Simulation summary

Q: What does r2SCAN+rVV10 give for C2/c Ta2O5(100) on P63mc MoN(11-20) (remark: this method missed its lab check)?
A: The bulk-crystal DC dielectric constant of the film material in the thickness direction is 28.0 and the bulk-crystal electronic permittivity of the film material in the film's out-of-plane direction is 5.12.

Q: What does r2SCAN give for crystalline W3Hf on an a-HfO2 substrate, interfacial oxygen 7 nm⁻² (remark: a learned potential made the glass)?
A: The vacuum work function of the separated metal slab is 4.717 eV and the work of separation with slabs frozen at the interface geometry is 2.736 J/m².

Q: What does r2SCAN+rVV10 give for cubic LaCd(100) deposited on tetragonal iron trigallide (001)?
A: The minimum interfacial distance is 2.84 Å and the interface dipole barrier is -1.50 eV.

Task: estimate the r2SCAN with HSE06 band edges result for a hafnium monosilicide/germanium(100) stack.
Answer: Ec − EF at the interface 0.54 eV and EF − Ev at the interface 0.11 eV

Q: What does r2SCAN+rVV10 with HSE06 band edges give for the cubic gallium phosphide (111)B/rhombohedral yttrium iodide (0001) heterointerface?
A: The VBM of GaP relative to YI3 is 2.45 eV and the CBM of GaP relative to YI3 is 1.28 eV.

Q: What does r2SCAN+rVV10 with HSE06 band edges give for cubic yttrium dihydride (110) deposited on rhombohedral LaSb5O12(10-14) (remark: this method failed a lab check: a barrier's change between two metals on one substrate)?
A: The Ec − EF at the interface is 1.39 eV and the EF − Ev at the interface is 3.32 eV.

Q: What does r2SCAN+rVV10 give for hexagonal rhenium(10-10) deposited on cubic tantalum carbide (100)?
A: The ideal work of separation (W_sep) is 3.61 J/m², the minimum interfacial distance is 2.17 Å and the work function of Re minus that of TaC is 1.22 eV.

Q: What does r2SCAN give for crystalline HfTaN2 on an a-HfO2 substrate (remark: a learned potential made the glass; this method failed its lab check)?
A: The metal gate effective work function is 3.982 eV.

Task: estimate the r2SCAN+rVV10 result for the iron(110)/N-terminated molybdenum mononitride (11−20) interface.
Answer: separation work 2.80 J/m², adhesion energy Wad (capped at twice the metal's surface energy) 2.80 J/m², contact angle θ 91 degrees and interfacial distance 0.91 Å

Q: What does r2SCAN+rVV10 give for hexagonal tantalum disilicide (10-10) deposited on cubic copper(I) bromide (110) (remark: this method failed a lab check: work of separation)?
A: The ideal work of separation (W_sep) is 1.86 J/m².

Q: What does r2SCAN give for the Si0.5Ge0.5/Si(001) heterojunction with Ga on an interfacial Ge or Si site (0.84 × 10¹⁴ atoms per square centimeter) (remark: the alloy is an ordered stand-in)?
A: The interfacial segregation energy (Si bulk reference) is -0.24 eV and the ΔE_seg (Si0.5Ge0.5 bulk → interface) is 0.08 eV.

Task: estimate the r2SCAN+rVV10 result for the niobium(110)/Ti-terminated Ti2AlN(0001) interface.
Answer: interfacial distance 2.44 Å

Q: What does r2SCAN+rVV10 give for cubic gallium phosphide (110) deposited on tetragonal magnesium fluoride (100)?
A: The ideal work of separation (W_sep) is 0.30 J/m², the minimum interfacial distance is 2.05 Å and the interface dipole barrier is -0.29 eV.

Q: What does HSE06 with spin–orbit coupling give for the germanium/Zn0.3125Mg0.6875S0.6875Se0.3125 interface (substrate: Ge(110))?
A: The VBM of Ge relative to Zn0.3125Mg0.6875S0.6875Se0.3125 is 2.591 eV, the calculated energy gap of Ge is 0.716 eV and the calculated energy gap of Zn0.3125Mg0.6875S0.6875Se0.3125 is 3.566 eV.

Task: estimate the r2SCAN with HSE06 band edges result for a BeAu/InAlP2(110) stack (remark: this method failed its lab check).
Answer: Ec − EF at the interface 1.25 eV and EF − Ev at the interface 0.98 eV

Task: estimate the dielectric-dependent PBE0 result for a-Si0.7Nd0.3O1.85/4H-SiC (remark: a learned potential made the glass; 4f levels left out).
Answer: calculated insulator bandgap Eg 7.793 eV